Calculated properties

r²SCAN gives RhS2 (Pa-3) an elastic constant (C11) of 191 GPa, an elastic constant (C12) of 106 GPa and an elastic constant (C44) of 51.4 GPa.
r²SCAN+rVV10 predicts that Y6AgTe5 (C2/m) has an elastic constant (C11) of 103 GPa, an elastic constant (C12) of 31.2 GPa, an elastic constant (C13) of 45.9 GPa, an elastic constant (C22) of 104 GPa, an elastic constant (C23) of 46.5 GPa and an elastic constant (C33) of 86.0 GPa.
r²SCAN+U gives strontium cobalt oxide (Sr2Co2O5) (Cm, #8) an elastic constant (C11) of 104 GPa, an elastic constant (C12) of 56.5 GPa, an elastic constant (C13) of 49.5 GPa, an elastic constant (C22) of 154 GPa, an elastic constant (C23) of 63.1 GPa and an elastic constant (C33) of 124 GPa.
r²SCAN predicts that the La-Pt-Ag compound La2Pt2Ag3 (C2/m, #12) has an elastic constant (C44) of 37.1 GPa, an elastic constant (C55) of 27.9 GPa, an elastic constant (C66) of 29.9 GPa, an elastic constant (C15) of -5.9 GPa, an elastic constant (C25) of 7.9 GPa and an elastic constant (C35) of -5.8 GPa.
r²SCAN predicts that MnCuTeS (R3m, #160) has an elastic constant (C11) of 74.0 GPa, an elastic constant (C12) of 54.3 GPa, an elastic constant (C13) of 48.6 GPa, an elastic constant (C33) of 78.2 GPa, an elastic constant (C44) of 13.6 GPa and an elastic constant (C14) of -6.1 GPa.
r²SCAN gives β-lithium metatitanate (C2/c, #15) an elastic constant (C11) of 300 GPa, an elastic constant (C12) of 84.0 GPa, an elastic constant (C13) of 28.0 GPa, an elastic constant (C22) of 294 GPa, an elastic constant (C23) of 29.6 GPa and an elastic constant (C33) of 222 GPa.
r²SCAN+rVV10 gives AgTeSe3 (C2/m, #12) an elastic constant (C44) of 1.9 GPa, an elastic constant (C55) of 27.6 GPa, an elastic constant (C66) of 2.9 GPa, an elastic constant (C15) of -7.0 GPa, an elastic constant (C25) of -1.5 GPa and an elastic constant (C35) of 10.0 GPa.
r²SCAN+rVV10 gives CsKTe5 (Cm) an elastic constant (C46) of -4.4 GPa.
r²SCAN gives Ga2Ge2O7 (P21/c, #14) an elastic constant (C11) of 230 GPa, an elastic constant (C12) of 108 GPa, an elastic constant (C13) of 80.8 GPa, an elastic constant (C22) of 196 GPa, an elastic constant (C23) of 67.5 GPa and an elastic constant (C33) of 169 GPa.
r²SCAN+U predicts that Fe2TiO5 (C2/c) has an elastic constant (C46) of 7.0 GPa.
r²SCAN predicts that the Ti-Ni-Ir compound Ti3Ni2Ir2 (C2/m, #12) has an elastic constant (C11) of 308 GPa, an elastic constant (C12) of 179 GPa, an elastic constant (C13) of 157 GPa, an elastic constant (C22) of 264 GPa, an elastic constant (C23) of 190 GPa and an elastic constant (C33) of 275 GPa.
r²SCAN+U gives CrV5P6O24 (P1, #1) an elastic constant (C11) of 255 GPa, an elastic constant (C12) of 113 GPa, an elastic constant (C13) of 115 GPa, an elastic constant (C22) of 234 GPa, an elastic constant (C23) of 139 GPa and an elastic constant (C33) of 239 GPa.
r²SCAN gives leningradite (V2Cu3PbO8Cl2) an elastic constant (C11) of 131 GPa, an elastic constant (C12) of 61.1 GPa, an elastic constant (C13) of 83.6 GPa, an elastic constant (C22) of 127 GPa, an elastic constant (C23) of 65.3 GPa and an elastic constant (C33) of 167 GPa.
r²SCAN+U predicts that zinc chromium rhodium oxide (ZnCrRhO4) (Imma, #74) has an elastic constant (C44) of 73.9 GPa, an elastic constant (C55) of 71.2 GPa and an elastic constant (C66) of 56.7 GPa.
r²SCAN predicts that SrMg4Zn (Pmma) has an elastic constant (C11) of 43.8 GPa, an elastic constant (C12) of 34.9 GPa, an elastic constant (C13) of 20.9 GPa, an elastic constant (C22) of 47.7 GPa, an elastic constant (C23) of 26.3 GPa and an elastic constant (C33) of 51.3 GPa.
r²SCAN gives strontium bismuth tantalum oxide (Sr2BiTaO6) (C2/m, #12) an elastic constant (C11) of 236 GPa, an elastic constant (C12) of 66.8 GPa, an elastic constant (C13) of 108 GPa, an elastic constant (C22) of 216 GPa, an elastic constant (C23) of 116 GPa and an elastic constant (C33) of 233 GPa.
r²SCAN gives the Pt-Cu-Ag compound Pt3CuAg2 (P-3m1, #164) an elastic constant (C11) of 327 GPa, an elastic constant (C12) of 139 GPa, an elastic constant (C13) of 127 GPa, an elastic constant (C33) of 286 GPa, an elastic constant (C44) of 40.0 GPa and an elastic constant (C14) of 17.4 GPa.
r²SCAN gives the Mn-Fe compound Mn3Fe2 (R-3m, #166) an elastic constant (C11) of 216 GPa, an elastic constant (C12) of 72.6 GPa, an elastic constant (C13) of 18.7 GPa, an elastic constant (C33) of 250 GPa, an elastic constant (C44) of 53.6 GPa and an elastic constant (C14) of -43.8 GPa.
r²SCAN+rVV10 predicts that C15H9BrCl2O (P-1, #2) has an elastic constant (C44) of 5.0 GPa, an elastic constant (C55) of 4.3 GPa, an elastic constant (C66) of 5.9 GPa, an elastic constant (C14) of 1.1 GPa, an elastic constant (C15) of 0.5 GPa and an elastic constant (C16) of -0.5 GPa.
r²SCAN+rVV10 gives AgC2O2 (P21/c, #14) an elastic constant (C46) of -2.5 GPa.
r²SCAN gives Pb8Zn(BO3)6 (R-3) an elastic constant (C11) of 75.7 GPa, an elastic constant (C12) of 31.7 GPa, an elastic constant (C13) of 37.8 GPa, an elastic constant (C33) of 62.3 GPa, an elastic constant (C44) of 8.9 GPa and an elastic constant (C14) of 5.1 GPa.
r²SCAN predicts that the Zr-Ni compound Zr2Ni (C2/m, #12) has an elastic constant (C11) of 142 GPa, an elastic constant (C12) of 72.7 GPa, an elastic constant (C13) of 105 GPa, an elastic constant (C22) of 187 GPa, an elastic constant (C23) of 99.5 GPa and an elastic constant (C33) of 174 GPa.
r²SCAN gives lutetium orthovanadate (LuVO4) (P4/nbm, #125) an elastic constant (C11) of 233 GPa, an elastic constant (C12) of 108 GPa, an elastic constant (C13) of 123 GPa, an elastic constant (C33) of 324 GPa, an elastic constant (C44) of 48.0 GPa and an elastic constant (C66) of 58.6 GPa.
r²SCAN predicts that scandium iron germanide (ScFe2Ge2) (I4/mmm, #139) has an elastic constant (C11) of 161 GPa, an elastic constant (C12) of 108 GPa, an elastic constant (C13) of 81.7 GPa, an elastic constant (C33) of 218 GPa, an elastic constant (C44) of 56.6 GPa and an elastic constant (C66) of 85.1 GPa.